Task: estimate the HSE06 hybrid DFT result for Na2Ca3Si3O10 [C2/c].
Answer: calculated smallest direct gap 6.31 eV and calculated E_g^SOC 6.23 eV

Q: What does r2SCAN meta-GGA give for NaLi2LaAs2 [P-3m1]?
A: The calculated smallest direct gap is 1.44 eV.

Q: What does HSE06 hybrid DFT give for trigonal cesium thallium neptunium chloride Cs3Tl2NpCl9 [P-3m1]?
A: The calculated smallest direct gap is 1.69 eV.

Task: estimate the HSE06 hybrid DFT result for RbTl2SF [P21/m].
Answer: calculated smallest direct gap 2.47 eV, calculated E_g^SOC 1.81 eV and calculated smallest same-k valence-to-conduction gap with SOC 2.36 eV

Q: What does HSE06 hybrid DFT give for rhombohedral Ca3Na2Br6Cl2 [R-3m]?
A: The calculated smallest direct gap is 6.03 eV and the calculated E_g^SOC is 5.80 eV.

Task: estimate the HSE06 hybrid DFT result for rhombohedral NdSI [R-3m] (remark: 4f levels left out).
Answer: calculated smallest direct gap 3.59 eV, calculated E_g^SOC 3.17 eV and calculated smallest same-k valence-to-conduction gap with SOC 3.48 eV

Task: estimate the r2SCAN+rVV10 result for orthorhombic strontium aluminum phosphide Sr3AlP3 [Pnma].
Answer: calculated smallest direct gap 1.03 eV

Q: What does HSE06 hybrid DFT give for triclinic CdKGeAs2 [P-1]?
A: The calculated smallest direct gap is 1.44 eV and the calculated E_g^SOC is 1.32 eV.

Task: estimate the HSE06 hybrid DFT result for trigonal barium gallium zirconium oxide Ba3Ga2ZrO8 [P-3m1].
Answer: calculated smallest direct gap 5.46 eV and calculated E_g^SOC 5.42 eV

Q: What does HSE06 hybrid DFT give for trigonal cesium thallium calcium chloride CsTlCaCl6 [P312]?
A: The calculated smallest direct gap is 3.80 eV, the calculated E_g^SOC is 3.79 eV and the calculated smallest same-k valence-to-conduction gap with SOC is 3.79 eV.

Q: What does HSE06 hybrid DFT give for rhombohedral cesium rubidium uranium fluoride CsRb2UF6 [R3]?
A: The calculated smallest direct gap is 1.41 eV.

Task: estimate the HSE06 hybrid DFT result for monoclinic thallium tantalum chloride TlTaCl6 [C2/c].
Answer: calculated smallest direct gap 3.81 eV, calculated E_g^SOC 3.73 eV and calculated smallest same-k valence-to-conduction gap with SOC 3.73 eV

Task: estimate the HSE06 hybrid DFT result for orthorhombic cesium scandium fluoride CsScF4 [Pmmn].
Answer: calculated smallest direct gap 8.59 eV and calculated E_g^SOC 8.58 eV

Task: estimate the HSE06 hybrid DFT result for tetragonal Ce2SbON [I-4m2].
Answer: calculated smallest direct gap 0.30 eV, calculated E_g^SOC 0.07 eV and calculated smallest same-k valence-to-conduction gap with SOC 0.07 eV

Task: estimate the HSE06 hybrid DFT result for rhombohedral Cs2PbS2O8 [R-3m].
Answer: calculated smallest direct gap 5.98 eV, calculated E_g^SOC 5.02 eV and calculated smallest same-k valence-to-conduction gap with SOC 5.27 eV

Task: estimate the r2SCAN+U result for triclinic U5Na7Si4O24 [P-1].
Answer: calculated smallest direct gap 1.23 eV and calculated E_g^SOC 0.90 eV

Task: estimate the HSE06 hybrid DFT result for AgSb3S5 [C2/m].
Answer: calculated smallest direct gap 0.71 eV, calculated E_g^SOC 0.61 eV and calculated smallest same-k valence-to-conduction gap with SOC 0.63 eV

Q: What does HSE06 hybrid DFT give for SrAgP [I41md]?
A: The calculated smallest direct gap is 0.85 eV and the calculated E_g^SOC is 0.55 eV.

Task: estimate the HSE06 hybrid DFT result for monoclinic NiGeS3 [C2/m].
Answer: calculated smallest direct gap 2.71 eV and calculated E_g^SOC 2.48 eV

Q: What does HSE06 hybrid DFT give for monoclinic zinc rhodium fluoride ZnRhF5 [C2/c]?
A: The calculated smallest direct gap is 3.23 eV and the calculated E_g^SOC is 3.22 eV.

Q: What does GW (G₀W₀@r2SCAN) give for LuAlO3 [Pnma]?
A: The calculated smallest direct gap is 8.75 eV, the Z(VBM) is 0.80, the QP renormalization factor Z_CBM is 0.85, the calculated E_g^SOC is 8.70 eV and the calculated smallest same-k valence-to-conduction gap with SOC is 8.70 eV.

Q: What does r2SCAN+U give for CaNiP2O7 [P21/c]?
A: The calculated smallest direct gap is 4.38 eV.

Task: estimate the r2SCAN meta-GGA result for PbHg2F8 [I-42m].
Answer: calculated smallest direct gap 1.27 eV and calculated E_g^SOC 0.63 eV

Task: estimate the r2SCAN+rVV10 result for InTa4Te6Se2 [Imm2].
Answer: calculated smallest direct gap 0.33 eV and calculated E_g^SOC 0.27 eV

Q: What does HSE06 hybrid DFT give for tetragonal strontium thorium vanadium oxide SrThV2O8 [I-4m2]?
A: The calculated smallest direct gap is 4.58 eV, the calculated E_g^SOC is 4.58 eV and the calculated smallest same-k valence-to-conduction gap with SOC is 4.58 eV.

Task: estimate the r2SCAN+rVV10 result for chlorothiazide (C7H6O4N3S2Cl) [P1].
Answer: calculated smallest direct gap 3.71 eV

Q: What does HSE06 hybrid DFT give for RuNb3(PO4)6 [R3]?
A: The calculated smallest direct gap is 2.15 eV.

Q: What does HSE06 hybrid DFT give for FrBiPo2 [R-3m]?
A: The calculated smallest direct gap is 0.98 eV and the calculated E_g^SOC is 0.00 eV.

Q: What does HSE06 hybrid DFT give for Ag2CdSnBr6 [R3]?
A: The calculated smallest direct gap is 3.32 eV, the calculated E_g^SOC is 2.92 eV and the calculated smallest same-k valence-to-conduction gap with SOC is 3.24 eV.

Q: What does HSE06 hybrid DFT give for tetragonal strontium yttrium sulfide SrY2S4 [I-42d]?
A: The calculated smallest direct gap is 3.14 eV and the calculated E_g^SOC is 3.10 eV.
Experimentally, SrY2S4 (orthorhombic, Pnma) has a band gap of 3.1 eV.

Q: What does HSE06 hybrid DFT give for monoclinic VCs2Te2Se [C2/m]?
A: The calculated smallest direct gap is 1.76 eV and the calculated E_g^SOC is 1.75 eV.

Task: estimate the HSE06 hybrid DFT result for monoclinic sodium strontium indium arsenide NaSrInAs2 [C2/m].
Answer: calculated smallest direct gap 0.84 eV and calculated E_g^SOC 0.81 eV